r2SCAN gives a 2D slab of Cd2AsBr (uniaxial ΔL/L0 = +1.6% along the in-plane direction orthogonal to a shortest lattice vector) (remark: doubtful) a conduction band minimum below the vacuum level of 4.4 eV.
HSE06@PBE predicts that a sheet of GeSe (+3% biaxial strain in its plane) has a conduction band minimum below the vacuum level of 3.4 eV.